Calculated properties

With r2SCAN, we obtain for Hf2CTe (space group P63/mmc) a ⟨q_Bader⟩(Hf) of 1.72 e, a ⟨q_Bader⟩(C) of -2.28 e and a ⟨q_Bader⟩(Te) of -1.17 e. With r²SCAN+rVV10, we obtain for ordered Rb1.5Na0.5AuSb (space group Pm) an effective mass of electrons of 0.36 m0. With r2SCAN, we obtain for Pt3Mn (space group I4/mmm) an ε″ (interband, 0.5 eV) of 115, an ε″ (interband, 0.75 eV) of 63, an ε″ (interband, 1 eV) of 41, an ε″ (interband, 1.25 eV) of 38, an ε″ (interband, 1.5 eV) of 40 and an ε″ (interband, 2 eV) of 30. With r2SCAN, we obtain for BiAl2Au5 (space group Immm) a ΔEf of -0.2 eV per atom. Calculations on Zn6PdHf2 (space group P-3m1) with r2SCAN yield a width of the hyperbolic region of 0.00 eV and a mean imaginary part of the interband dielectric function from 800 to 2500 nm of 54. Calculations on Ga4CaLi (space group P-6m2) with r2SCAN yield a bare Drude plasma energy of 4.69 eV, a minimum Drude plasma frequency over polarization directions of 4.16 eV, a lowest bulk plasmon energy of 13.61 eV, a total solar absorptance of an opaque surface of 44 %, a daylight transmission at 10 nm thickness of 20 % and a width of the hyperbolic region of 0.00 eV. With r2SCAN, we obtain for CuRu3Zr4 (space group Pmmm) an ε″ (interband, 0.5 eV) of 38, an ε″ (interband, 0.75 eV) of 33, an ε″ (interband, 1 eV) of 32, an ε″ (interband, 1.25 eV) of 38, an ε″ (interband, 1.5 eV) of 32 and an ε″ (interband, 2 eV) of 22. With r2SCAN, we obtain for ordered Sr0.5Ca0.5PdSn2 (space group Amm2) a mean imaginary part of the interband dielectric function from 800 to 2500 nm of 21. With r2SCAN, we obtain for IrFe2Ge (space group F-43m) an ε″ (interband, 3 eV) of 9.9 and an ε″ (interband, 5 eV) of 11. With HSE06, we obtain for C2H18F6N8O2Si (space group P-1) a calculated band-gap energy of 6.8 eV. With r2SCAN, we obtain for ZrSrGe2O7 (space group C2) a density-of-states mass of conduction electrons of 0.50 m0, an effective DOS Nc (T = 300 K) of 8.9e+18 per cm³, an energy offset of the second conduction band from the first of 0.75 eV, an effective hole mass of 3.4 m0, a m*_DOS,h of 4.5 m0 and a valence-band effective DOS at 300 K of 2.4e+20 per cm³. Calculations on AmNaFr2I6 (space group Fm-3m) with r²SCAN+rVV10 yield a density-of-states mass of conduction electrons of 1.7 m0, an effective DOS Nc (T = 300 K) of 5.4e+19 per cm³, an energy distance to the next-lowest conduction band with the same spin orientation of 3.24 eV, an absolute energy difference between the majority- and minority-spin conduction band edges of 2.84 eV, an effective hole mass of 2.1 m0 and a m*_DOS,h of 3.5 m0. Calculations on NiGaB2O6 (space group P-1) with r²SCAN+U yield a number of 2p electrons per boron atom in filled states of 1.0, a boron 2p band centre (filled states only, valence band top at zero) of -4.94 eV, a number of 2p electrons per oxygen atom in filled states of 4.9 and an oxygen 2p band centre (filled states only, valence band top at zero) of -3.38 eV. With r2SCAN, we obtain for FeAg2GeSe4 (space group Pmn21) a largest magnetic moment from the spin density integrated over an atomic sphere of 3.30 μ_B and a min E(other magnetic orders) − min E(altermagnetic orders) of -7.7 meV per magnetic atom. Calculations on NiAs-type SnPt (space group P63/mmc) with r2SCAN yield a R at λ = 450 nm of 60 %, a R at λ = 550 nm of 57 %, a R at λ = 633 nm of 60 % and a R at λ = 650 nm of 59 %. With r2SCAN, we obtain for Y2MgAu4Zn3 (space group P-4m2) a R at λ = 450 nm of 46 %, a R at λ = 550 nm of 65 %, a R at λ = 633 nm of 75 % and a R at λ = 650 nm of 76 %.